Simulation summary

| Compound | System | Functional | Remark | ΔE<sub>el</sub> for the reaction [eV] | Thermodynamic driving force as ΔG of reaction at 200 °C, each gas at 1 bar [eV] | Thermodynamic driving force as ΔG of reaction at 300 °C, each gas at 1 bar [eV] | Thermodynamic driving force as ΔG of reaction at 400 °C, each gas at 1 bar [eV] |
|---|---|---|---|---|---|---|---|
| reaction Ru(C6H6)(chd)(g) + 6 N2H4(g) → Ru(s) + 12 HCN(g) + 13 H2(g) | chd: 1,3-cyclohexadiene | optB88-vdW//rev-vdW-DF2 | this method missed its lab check, putting depositions too far uphill | 12.13 | -3.77 | -6.32 | -8.92 |